Relaxed structures from a DFT study of Fe on Si's site at the Si core of the Lomer edge dislocation in SiC (F-43m)

They can include metastable forms and reference structures, such as a clean host or a free molecule. Learned potentials proposed many of the starting structures, and made any amorphous part.

The defect in the dipole's cell (C280FeSi279, charge -2, net moment 4 μB), relaxed in r2SCAN:
560
Lattice="15.3561 -15.482 -1.5404 15.3562 15.482 1.5401 0 0 12.3218" pbc="T T T"
Si 15.313 -13.821 -0.001
C 13.914 -12.653 0.001
C 16.964 -12.727 0.001
Si 15.749 -9.397 0
Si 18.829 -9.446 0
Si 12.739 -9.319 0
Si 9.729 -9.207 0.001
C 20.436 -8.361 -0.001
C 14.276 -8.264 0.001
C 17.313 -8.304 0.002
C 8.188 -8.195 0.001
C 11.271 -8.208 0.001
Si 6.648 -5.158 0
Si 9.726 -5.158 0
Si 12.734 -5.066 0
Si 15.733 -4.987 0.001
Si 18.823 -4.953 0.001
Si 21.966 -4.888 0
Si 25.119 -4.885 0
C 8.188 -4.177 -0.001
C 5.175 -4.062 0.001
C 11.195 -4.053 -0.001
C 14.164 -3.904 0
C 17.217 -3.861 0.001
C 20.341 -3.794 0.001
C 26.746 -3.791 0
C 23.543 -3.696 0.001
Si 7.012 -1.033 -0.001
Si 9.322 -1.017 -0.003
Si 4.167 -0.681 0.011
Si 12.192 -0.666 -0.001
Si 1.123 -0.582 0
Si 15.25 -0.58 0
Si 18.355 -0.518 0.001
Si 28.731 -0.516 0
Si 21.549 -0.37 0.001
Si 25.535 -0.368 0.001
C 5.816 0.314 0.069
C 15.065 -14.907 1.541
Si 14.075 -11.565 1.541
Si 17.125 -11.634 1.54
C 18.759 -10.562 1.542
C 15.664 -10.49 1.541
C 12.677 -10.375 1.541
Si 8.188 -7.181 1.541
Si 11.273 -7.185 1.54
Si 14.288 -7.193 1.541
Si 17.326 -7.192 1.541
Si 20.438 -7.21 1.54
Si 23.544 -7.212 1.54
C 6.641 -6.176 1.541
C 9.735 -6.176 1.54
C 12.777 -6.116 1.54
C 15.788 -6.081 1.541
C 18.869 -6.079 1.541
C 21.989 -6.04 1.541
Si 8.188 -3.173 1.54
Si 5.245 -3.018 1.542
Si 11.121 -3.006 1.538
Si 14.04 -2.816 1.54
Si 17.097 -2.757 1.541
Si 20.255 -2.668 1.541
Si 26.83 -2.667 1.54
Si 23.54 -2.539 1.541
C 6.771 -2.062 1.545
C 9.599 -2.04 1.536
C 3.913 -1.774 1.548
C 12.446 -1.754 1.539
C 15.467 -1.67 1.54
C 18.563 -1.613 1.541
C 28.525 -1.612 1.541
C 21.773 -1.483 1.541
C 25.314 -1.481 1.541
Si 6.199 1.412 1.527
Si 10.139 1.441 1.536
Si 3.043 1.591 1.536
Si 13.328 1.601 1.538
Si 16.416 1.663 1.54
Si 19.436 1.757 1.541
Si 27.649 1.758 1.54
Si 22.253 2.083 1.541
Si 24.832 2.083 1.541
C 8.214 2.407 1.535
C 4.766 2.652 1.544
C 11.603 2.658 1.539
C 14.766 2.759 1.539
C 17.816 2.83 1.54
C 20.701 3.047 1.541
C 26.385 3.047 1.541
C 23.543 3.32 1.541
Si 6.629 5.928 1.533
Si 9.765 5.95 1.541
Si 12.906 6.042 1.54
Si 15.984 6.085 1.54
Si 18.993 6.162 1.541
Si 22.002 6.275 1.541
C 8.191 7.106 1.54
C 11.307 7.137 1.544
C 14.42 7.18 1.54
C 17.455 7.218 1.54
C 20.461 7.275 1.541
Si 18.993 10.411 1.541
Si 12.91 10.534 1.541
Si 15.997 10.493 1.541
C 14.514 11.622 1.541
C 17.562 11.572 1.541
Si 15.315 -13.821 3.081
C 13.916 -12.653 3.081
C 16.968 -12.727 3.081
Si 15.749 -9.397 3.081
Si 18.829 -9.446 3.081
Si 12.739 -9.319 3.081
Si 9.729 -9.207 3.081
C 20.434 -8.359 3.081
C 14.277 -8.264 3.081
C 17.314 -8.305 3.081
C 8.188 -8.195 3.081
C 11.271 -8.208 3.081
Si 6.65 -5.16 3.081
Si 9.728 -5.159 3.081
Si 12.735 -5.066 3.08
Si 15.733 -4.987 3.081
Si 18.824 -4.953 3.082
Si 21.966 -4.888 3.081
Si 25.119 -4.885 3.081
C 8.19 -4.179 3.082
C 5.176 -4.064 3.083
C 11.196 -4.054 3.079
C 14.165 -3.904 3.081
C 17.217 -3.861 3.081
C 20.341 -3.794 3.082
C 26.746 -3.791 3.081
C 23.543 -3.696 3.081
Si 7.032 -1.041 3.079
Si 9.334 -1.033 3.079
Si 4.173 -0.684 3.08
Si 12.197 -0.672 3.08
Si 1.125 -0.585 3.08
Si 15.251 -0.582 3.08
Si 18.355 -0.519 3.081
Si 28.732 -0.516 3.081
Si 21.549 -0.37 3.081
Si 25.535 -0.368 3.081
C 5.891 0.373 3.091
C 10.481 0.379 3.079
C 2.795 0.511 3.082
C 13.579 0.517 3.079
C 16.666 0.577 3.08
C 19.76 0.673 3.081
C 27.326 0.674 3.081
C 22.724 1.066 3.081
C 24.362 1.067 3.081
Si 8.193 3.57 3.074
Si 4.906 3.755 3.078
Si 11.47 3.763 3.078
Si 14.608 3.851 3.079
Si 17.656 3.916 3.08
Si 20.607 4.098 3.081
Si 26.479 4.099 3.081
Si 23.543 4.286 3.081
C 6.598 4.775 3.079
C 9.784 4.785 3.08
C 12.974 4.924 3.079
C 16.067 4.994 3.08
C 19.054 5.107 3.081
C 22.013 5.268 3.081
C 25.074 5.268 3.081
Si 11.299 8.281 3.082
Si 14.405 8.291 3.08
Si 17.443 8.286 3.081
Si 20.458 8.296 3.081
C 9.743 9.445 3.081
C 12.865 9.41 3.081
C 15.942 9.399 3.081
C 18.952 9.362 3.081
Si 14.634 12.725 3.081
Si 17.685 12.656 3.084
C 16.261 13.809 3.081
C 15.065 -14.907 4.621
Si 14.075 -11.565 4.622
Si 17.125 -11.634 4.623
C 18.759 -10.562 4.621
C 15.664 -10.49 4.621
C 12.677 -10.375 4.621
Si 8.189 -7.182 4.621
Si 11.274 -7.186 4.621
Si 14.288 -7.193 4.621
Si 17.326 -7.192 4.622
Si 20.438 -7.21 4.623
Si 23.544 -7.212 4.622
C 6.642 -6.177 4.621
C 9.737 -6.177 4.621
C 12.777 -6.116 4.621
C 15.788 -6.081 4.621
C 18.869 -6.079 4.622
C 21.989 -6.04 4.621
Si 8.188 -3.173 4.621
Si 5.249 -3.018 4.621
Si 11.124 -3.01 4.621
Si 14.041 -2.817 4.621
Si 17.097 -2.757 4.622
Si 20.256 -2.668 4.622
Si 26.83 -2.667 4.621
Si 23.54 -2.539 4.622
C 6.77 -2.053 4.621
C 9.602 -2.045 4.621
C 3.925 -1.765 4.621
C 12.447 -1.756 4.62
C 15.468 -1.67 4.621
C 18.563 -1.613 4.621
C 28.526 -1.612 4.621
C 21.773 -1.483 4.622
C 25.314 -1.481 4.621
Si 6.232 1.43 4.621
Si 10.141 1.436 4.62
Si 3.049 1.594 4.622
Si 13.327 1.6 4.62
Si 16.415 1.662 4.62
Si 19.435 1.757 4.621
Si 27.65 1.758 4.621
Si 22.253 2.083 4.622
Si 24.832 2.083 4.621
C 8.194 2.408 4.62
C 4.778 2.653 4.622
C 11.598 2.657 4.619
C 14.764 2.759 4.619
C 17.815 2.83 4.62
C 20.701 3.047 4.622
C 26.386 3.047 4.621
C 23.543 3.32 4.621
Si 6.625 5.935 4.621
Si 9.755 5.942 4.62
Si 12.902 6.039 4.62
Si 15.982 6.084 4.62
Si 18.992 6.162 4.621
Si 22.002 6.274 4.621
C 8.189 7.106 4.621
C 11.301 7.131 4.62
C 14.417 7.178 4.62
C 17.454 7.217 4.621
C 20.461 7.274 4.621
Si 18.994 10.409 4.622
Si 12.91 10.534 4.621
Si 15.996 10.491 4.622
C 14.515 11.622 4.621
C 17.561 11.57 4.623
Si 15.313 -13.821 6.163
C 13.914 -12.653 6.162
C 16.964 -12.727 6.162
Si 15.75 -9.397 6.162
Si 18.829 -9.446 6.163
Si 12.739 -9.319 6.162
Si 9.729 -9.207 6.162
C 20.436 -8.361 6.163
C 14.276 -8.264 6.161
C 17.313 -8.304 6.16
C 8.188 -8.195 6.162
C 11.271 -8.208 6.162
Si 6.65 -5.16 6.161
Si 9.728 -5.16 6.161
Si 12.735 -5.067 6.162
Si 15.733 -4.987 6.162
Si 18.823 -4.953 6.162
Si 21.966 -4.888 6.162
Si 25.119 -4.885 6.161
C 8.19 -4.179 6.16
C 5.176 -4.064 6.16
C 11.196 -4.054 6.162
C 14.165 -3.904 6.162
C 17.217 -3.861 6.162
C 20.341 -3.794 6.162
C 26.747 -3.791 6.161
C 23.543 -3.696 6.161
Si 7.032 -1.041 6.163
Si 9.334 -1.033 6.162
Si 4.173 -0.684 6.162
Si 12.197 -0.672 6.161
Si 1.125 -0.585 6.162
Si 15.251 -0.582 6.161
Si 18.355 -0.519 6.162
Si 28.732 -0.516 6.162
Si 21.549 -0.37 6.162
Si 25.536 -0.368 6.162
C 5.89 0.372 6.151
C 10.48 0.379 6.161
C 2.795 0.511 6.162
C 13.579 0.517 6.16
C 16.666 0.577 6.16
C 19.76 0.673 6.161
C 27.327 0.674 6.161
C 22.724 1.066 6.162
C 24.362 1.067 6.162
Si 8.194 3.57 6.167
Si 4.907 3.755 6.165
Si 11.469 3.763 6.161
Si 14.607 3.851 6.16
Si 17.656 3.916 6.161
Si 20.607 4.098 6.162
Si 26.479 4.099 6.161
Si 23.543 4.286 6.162
C 6.598 4.775 6.164
C 9.784 4.785 6.16
C 12.974 4.923 6.159
C 16.067 4.994 6.16
C 19.054 5.107 6.161
C 22.013 5.268 6.162
C 25.074 5.269 6.161
Si 11.298 8.281 6.159
Si 14.405 8.29 6.16
Si 17.442 8.285 6.161
Si 20.459 8.296 6.161
C 9.743 9.445 6.161
C 12.865 9.41 6.159
C 15.941 9.398 6.16
C 18.952 9.361 6.161
Si 14.635 12.724 6.161
Si 17.688 12.657 6.161
C 16.264 13.81 6.161
C 15.059 -14.908 7.702
Si 14.074 -11.565 7.703
Si 17.124 -11.635 7.705
C 18.757 -10.559 7.697
C 15.663 -10.49 7.702
C 12.676 -10.374 7.702
Si 8.188 -7.181 7.702
Si 11.273 -7.185 7.702
Si 14.288 -7.194 7.702
Si 17.327 -7.194 7.702
Si 20.438 -7.211 7.703
Si 23.546 -7.213 7.702
C 6.641 -6.176 7.702
C 9.735 -6.176 7.702
C 12.777 -6.116 7.702
C 15.788 -6.082 7.702
C 18.869 -6.079 7.702
C 21.99 -6.041 7.702
Si 8.189 -3.174 7.702
Si 5.246 -3.018 7.7
Si 11.121 -3.007 7.703
Si 14.04 -2.816 7.702
Si 17.097 -2.757 7.702
Si 20.255 -2.668 7.703
Si 26.83 -2.667 7.701
Si 23.541 -2.539 7.702
C 6.771 -2.062 7.696
C 9.599 -2.041 7.705
C 3.913 -1.774 7.695
C 12.446 -1.754 7.702
C 15.467 -1.67 7.701
C 18.563 -1.613 7.702
C 28.525 -1.612 7.701
C 21.773 -1.483 7.702
C 25.314 -1.481 7.702
Si 6.2 1.411 7.715
Si 10.139 1.441 7.704
Si 3.043 1.592 7.707
Si 13.328 1.601 7.701
Si 16.416 1.663 7.701
Si 19.436 1.757 7.702
Si 27.649 1.758 7.702
Si 22.253 2.083 7.702
Si 24.832 2.084 7.702
C 8.214 2.407 7.706
C 4.767 2.651 7.7
C 11.602 2.658 7.7
C 14.766 2.759 7.7
C 17.816 2.83 7.701
C 20.701 3.047 7.702
C 26.385 3.047 7.701
C 23.543 3.32 7.702
Si 6.629 5.928 7.71
Si 9.765 5.95 7.699
Si 12.906 6.042 7.699
Si 15.983 6.085 7.7
Si 18.993 6.162 7.702
Si 22.002 6.275 7.702
C 8.191 7.107 7.702
C 11.307 7.137 7.696
C 14.42 7.18 7.7
C 17.455 7.217 7.701
C 20.461 7.274 7.702
Si 18.994 10.409 7.701
Si 12.91 10.533 7.7
Si 15.996 10.491 7.7
C 14.514 11.622 7.701
C 17.561 11.57 7.699
Si 15.31 -13.82 9.242
C 13.909 -12.653 9.242
C 16.95 -12.733 9.242
Si 15.749 -9.397 9.242
Si 18.831 -9.45 9.242
Si 12.738 -9.319 9.242
Si 9.729 -9.207 9.242
C 20.436 -8.361 9.242
C 14.276 -8.264 9.242
C 17.314 -8.306 9.242
C 8.188 -8.195 9.242
C 11.271 -8.208 9.242
Si 6.648 -5.158 9.242
Si 9.726 -5.158 9.243
Si 12.734 -5.066 9.242
Si 15.733 -4.987 9.242
Si 18.823 -4.953 9.242
Si 21.967 -4.888 9.242
Si 25.12 -4.885 9.241
C 8.188 -4.177 9.243
C 5.175 -4.062 9.242
C 11.195 -4.053 9.243
C 14.165 -3.904 9.242
C 17.217 -3.861 9.242
C 20.341 -3.794 9.242
C 26.747 -3.791 9.241
C 23.543 -3.696 9.242
Si 7.013 -1.033 9.242
Si 9.323 -1.018 9.244
Si 4.168 -0.681 9.233
Si 12.192 -0.665 9.242
Si 1.124 -0.582 9.243
Si 15.25 -0.58 9.242
Si 18.355 -0.519 9.242
Si 28.731 -0.516 9.242
Si 21.549 -0.37 9.242
Si 25.535 -0.368 9.242
C 5.818 0.314 9.174
C 10.482 0.386 9.245
C 2.78 0.507 9.243
C 13.581 0.518 9.241
C 16.667 0.576 9.241
C 19.761 0.673 9.241
C 27.324 0.673 9.242
C 22.723 1.066 9.242
C 24.361 1.067 9.242
Si 11.483 3.768 9.242
Si 14.613 3.852 9.241
Si 17.658 3.917 9.241
Si 20.608 4.098 9.242
Si 26.478 4.099 9.242
Si 23.543 4.286 9.242
C 6.609 4.763 9.25
C 9.807 4.806 9.231
C 12.984 4.928 9.239
C 16.072 4.995 9.24
C 19.055 5.108 9.242
C 22.014 5.269 9.242
C 25.073 5.269 9.242
Si 11.3 8.281 9.24
Si 14.407 8.291 9.24
Si 17.443 8.286 9.241
Si 20.459 8.296 9.242
C 9.744 9.445 9.241
C 12.866 9.41 9.24
C 15.943 9.4 9.241
C 18.953 9.363 9.242
Si 14.634 12.724 9.242
Si 17.685 12.656 9.239
C 16.261 13.809 9.242
Si 8.242 3.568 9.257
Si 4.903 3.737 9.258
C 15.059 -14.908 10.782
Si 14.074 -11.565 10.781
Si 17.124 -11.635 10.779
C 18.757 -10.558 10.788
C 15.663 -10.49 10.783
C 12.676 -10.374 10.782
Si 8.188 -7.181 10.782
Si 11.273 -7.185 10.782
Si 14.288 -7.194 10.782
Si 17.327 -7.194 10.782
Si 20.438 -7.211 10.781
Si 23.546 -7.213 10.781
C 6.641 -6.176 10.782
C 9.735 -6.176 10.782
C 12.777 -6.116 10.782
C 15.788 -6.082 10.782
C 18.869 -6.079 10.782
C 21.99 -6.041 10.782
Si 8.183 -3.168 10.782
Si 5.242 -3.014 10.782
Si 11.118 -3.004 10.782
Si 14.038 -2.815 10.782
Si 17.096 -2.757 10.782
Si 20.255 -2.668 10.783
Si 26.83 -2.667 10.782
Si 23.541 -2.539 10.782
C 6.764 -2.054 10.782
C 9.595 -2.038 10.782
C 3.917 -1.764 10.782
C 12.444 -1.753 10.781
C 15.467 -1.669 10.782
C 18.563 -1.613 10.782
C 28.524 -1.612 10.782
C 21.773 -1.483 10.783
C 25.313 -1.481 10.782
Fe 6.348 1.456 10.782
Si 10.151 1.482 10.781
Si 3.05 1.601 10.783
Si 13.335 1.607 10.781
Si 16.419 1.664 10.781
Si 19.437 1.757 10.782
Si 27.647 1.758 10.782
Si 22.253 2.083 10.783
Si 24.831 2.083 10.782
C 8.396 2.454 10.781
C 4.688 2.668 10.783
C 11.637 2.661 10.78
C 14.776 2.759 10.78
C 17.819 2.83 10.781
C 20.702 3.047 10.782
C 26.384 3.048 10.782
C 23.543 3.32 10.782
Si 6.63 5.927 10.782
Si 9.767 5.948 10.781
Si 12.909 6.042 10.781
Si 15.985 6.085 10.781
Si 18.994 6.162 10.782
Si 22.002 6.275 10.782
C 8.194 7.107 10.782
C 11.309 7.137 10.781
C 14.422 7.181 10.781
C 17.456 7.218 10.782
C 20.462 7.275 10.782
Si 18.994 10.411 10.782
Si 12.91 10.534 10.781
Si 15.998 10.493 10.782
C 14.514 11.622 10.782
C 17.562 11.572 10.782
C 10.483 0.386 12.317
C 2.78 0.507 12.323
C 13.581 0.518 12.32
C 16.667 0.576 12.321
C 19.761 0.672 12.322
C 27.324 0.673 12.322
C 22.723 1.066 12.323
C 24.361 1.067 12.322
Si 8.242 3.568 12.306
Si 4.903 3.737 12.307
Si 11.483 3.768 12.32
Si 14.613 3.852 12.32
Si 17.658 3.917 12.321
Si 20.608 4.098 12.323
Si 26.478 4.099 12.322
Si 23.543 4.286 12.323
C 6.609 4.763 12.314
C 9.807 4.805 12.331
C 12.984 4.928 12.322
C 16.072 4.995 12.321
C 19.055 5.108 12.322
C 22.013 5.269 12.323
C 25.073 5.269 12.322
Si 11.3 8.281 12.322
Si 14.407 8.291 12.322
Si 17.443 8.286 12.322
Si 20.458 8.297 12.322
C 9.744 9.445 12.322
C 12.866 9.41 12.322
C 15.943 9.4 12.322
C 18.952 9.363 12.322
Si 14.634 12.725 12.322
Si 17.688 12.661 12.322
C 16.26 13.809 12.322
